With DFT-r2SCAN, we obtain for tin substituting for titanium in tetragonal Ti2CN (I4_1/amd, tetragonal) (alloy with an ordered atomic arrangement) (remark: not checked against measurements) a solution energy of Sn relative to bulk Sn and bulk Ti of 6.46 eV. With PBEsol on r²SCAN geometries, we obtain for an interstitial Ir in OSG (SiCOH) (a quarter of bridging linkages CH2) (charge state +1, EF at midgap, averaged over the lowest-energy site of each cell) (remark: not checked against measurements; the glass is a bond-switching model) a solution energy with respect to elemental bulk Ir of 4.43 eV and an E_sol vs. isolated Ir atom of -3.95 eV. With optB86b-vdW on r²SCAN geometries, we obtain for chromium substituting for titanium in cubic titanium nitride TiN (Fm-3m, cubic) (rich limits from the elemental reference phases or the onset of spontaneous vacancy formation, neglecting secondary compound phases) (remark: not checked against measurements) a defect formation energy of dissolved Cr, Ti-rich chemical potentials, bulk Cr reference of 1.87 eV and a defect formation energy of dissolved Cr, N-rich chemical potentials, bulk Cr reference of -0.64 eV. Calculations on beryllium substituting for nickel in orthorhombic nickel silicide Ni2Si (Pnma, orthorhombic) (lowest-energy inequivalent site, rich limits bounded by the elemental phases or spontaneous vacancy formation, competing compounds not considered) with RPBE on r²SCAN geometries (remark: not checked against measurements) yield a defect formation energy of dissolved Be, Ni-rich chemical potentials, bulk Be reference of 0.81 eV and a defect formation energy of dissolved Be, Si-rich chemical potentials, bulk Be reference of 0.04 eV. Calculations on antimony substituting for silicon in orthorhombic rhodium silicide RhSi (Pnma, orthorhombic) (rich limits from the elemental reference phases or the onset of spontaneous vacancy formation, neglecting secondary compound phases) with DFT-r2SCAN (remark: not checked against measurements) yield a defect formation energy of dissolved Sb, Rh-rich chemical potentials, bulk Sb reference of -0.28 eV and a defect formation energy of dissolved Sb, Si-rich chemical potentials, bulk Sb reference of 1.41 eV. Calculations on zirconium substituting for tungsten in hexagonal tungsten carbide WC (P-6m2, hexagonal) with DFT-r2SCAN (remark: not checked against measurements; may not be converged with the cell's size) yield a solution energy of Zr relative to bulk Zr and bulk W of 1.08 eV. Calculations on F trapped at a vacancy of C in Mo2C (Pbcn) (F next to 4 Mo and 2 C, including the vacancy's formation, F taken from HF with release of H2, removed C referred to the pure element) with PBEsol on rescaled r²SCAN geometries (remark: not checked against measurements) yield a solution energy E_sol excluding zero-point energy of 3.93 eV and an impurity solution energy after r2SCAN zero-point correction of 3.91 eV. Calculations on Mo on Ir's site in IrSi (Pnma) (rich limits set by the pure elements or spontaneous vacancies, ignoring other compounds) with PBEsol on r²SCAN geometries (remark: not checked against measurements) yield a defect formation energy of dissolved Mo, Ir-rich chemical potentials, bulk Mo reference of 1.37 eV and a defect formation energy of dissolved Mo, Si-rich chemical potentials, bulk Mo reference of -0.08 eV. With PBEsol on r²SCAN geometries, we obtain for Be on Al's site in Ta2AlC (P63/mmc) (remark: not checked against measurements) a solution energy of Be relative to bulk Be and bulk Al of 1.08 eV. Calculations on germanium substituting for scandium in cubic Sc-Al compound ScAl (Pm-3m, cubic) (rich limits from the elemental reference phases or the onset of spontaneous vacancy formation, neglecting secondary compound phases) with DFT-r2SCAN (remark: not checked against measurements) yield a defect formation energy of dissolved Ge, Sc-rich chemical potentials, bulk Ge reference of 1.57 eV and a defect formation energy of dissolved Ge, Al-rich chemical potentials, bulk Ge reference of 0.59 eV. Calculations on platinum substituting for nitrogen in tetragonal tantalum nitride Ta4N3 (I4/mmm, tetragonal) (ordered-vacancy NaCl-type structure, most stable of the symmetry-inequivalent sites) with PBEsol on r²SCAN geometries (remark: not checked against measurements) yield a heat of solution of platinum (references: bulk Pt, N2) of 7.10 eV. Calculations on Br trapped at a vacancy of N in cubic tungsten nitride WN (Pm-3m, cubic) (Br coordinated by 4 W and 8 N, vacancy formation energy included, Br referenced to Br2 gas and removed N to elemental N) with PBEsol on rescaled r²SCAN geometries (remark: not checked against measurements; the small cell strains the trapped impurity, raising its energy) yield a solution energy E_sol excluding zero-point energy of 5.24 eV and an impurity solution energy after r2SCAN zero-point correction of 5.28 eV. Calculations on sodium substituting for palladium in hexagonal palladium silicide Pd2Si (P-62m, hexagonal) (lowest-energy inequivalent site, rich limits bounded by the elemental phases or spontaneous vacancy formation, competing compounds not considered) with DFT-r2SCAN (remark: not checked against measurements) yield a defect formation energy of dissolved Na, Pd-rich chemical potentials, bulk Na reference of 0.89 eV and a defect formation energy of dissolved Na, Si-rich chemical potentials, bulk Na reference of -0.15 eV. Calculations on one HCl molecule in amorphous GeS2 (at one cell's lowest site, centred 3.18 Å from the nearest atom of the undisturbed glass, closest contact H to S 2.30 Å) with r²SCAN on r²SCAN+rVV10 geometries (remark: not checked against measurements; a learned potential made the glass; for the intact gas, which may also react with the glass) yield a solution energy E_sol (gas-phase reference, negative = bound) of -0.19 eV. Calculations on gallium substituting for titanium in hexagonal titanium silicide Ti5Si3 (P6_3/mcm, hexagonal) (energetically preferred site among the inequivalent ones) with optB86b-vdW on r²SCAN geometries (remark: not checked against measurements) yield a solution energy of Ga relative to bulk Ga and bulk Ti of 1.72 eV. With PBEsol on r²SCAN geometries, we obtain for antimony substituting for carbon in cubic hafnium carbide HfC (Fm-3m, cubic) (rich limits from the elemental reference phases or the onset of spontaneous vacancy formation, neglecting secondary compound phases) (remark: not checked against measurements) a defect formation energy of dissolved Sb, Hf-rich chemical potentials, bulk Sb reference of 4.74 eV and a defect formation energy of dissolved Sb, C-rich chemical potentials, bulk Sb reference of 5.96 eV. With rev-vdW-DF2 on r²SCAN+rVV10 geometries, we obtain for one Ar atom in amorphous-phase MgAl2O4 (most stable location in one simulation box, center-to-nearest-atom distance in undisturbed glass: 2.42 Å, shortest contact: Ar···O 2.67 Å) (remark: not checked against measurements; a learned potential made the glass; bonds of the glass change) a solution energy E_sol (gas-phase reference, negative = bound) of 1.52 eV. Calculations on a potassium substitutional in hexagonal Re (P6_3/mmc, hexagonal) with PBEsol on r²SCAN geometries (remark: not checked against measurements; may not be converged with the cell's size) yield a K defect formation energy (reference: elemental bulk K) of 7.75 eV. With HSE06 on r²SCAN geometries, we obtain for an extra Sb atom in amorphous AlN (charge 0, mean over cells' lowest sites) (remark: not checked against measurements; a learned potential made the glass; charge or spin leaves the guest in some cells; the glass settled further in some cells) an E_sol vs. isolated Sb atom of 0.68 eV. With PBEsol on r²SCAN geometries, we obtain for V on Al's site in NbAl3 (I4/mmm) (the lowest of the inequivalent sites) (remark: not checked against measurements) a solution energy of V relative to bulk V and bulk Al of 1.41 eV. With PBEsol on r²SCAN geometries, we obtain for rhodium interstitial in amorphous Ta3N5 (charge state +2, EF at midgap, averaged over the lowest-energy site of each cell) (remark: not checked against measurements; a learned potential made the glass) a solution energy with respect to elemental bulk Rh of -0.42 eV and an E_sol vs. isolated Rh atom of -7.10 eV. With DFT-r2SCAN, we obtain for vanadium substituting for silicon in cubic ruthenium silicide RuSi (Pm-3m, cubic) (rich limits from the elemental reference phases or the onset of spontaneous vacancy formation, neglecting secondary compound phases) (remark: not checked against measurements; the lone guest isn't fully relaxed) a defect formation energy of dissolved V, Ru-rich chemical potentials, bulk V reference of 0.01 eV and a defect formation energy of dissolved V, Si-rich chemical potentials, bulk V reference of 0.28 eV. With RPBE on r²SCAN geometries, we obtain for an antimony interstitial in orthorhombic zirconium silicide ZrSi2 (Cmcm, orthorhombic) (remark: not checked against measurements; it pushes an atom of Si off its site) a Sb defect formation energy (reference: elemental bulk Sb) of 4.08 eV. With RPBE on r²SCAN geometries, we obtain for rhodium interstitial in amorphous Ta36Si14N50 (geometry-optimized from the largest cavities, site average) (remark: not checked against measurements; a learned potential made the glass; the glass settled further at some sites; an estimate, as the glass settled further at some sites) a solution energy with respect to elemental bulk Rh of 0.13 eV.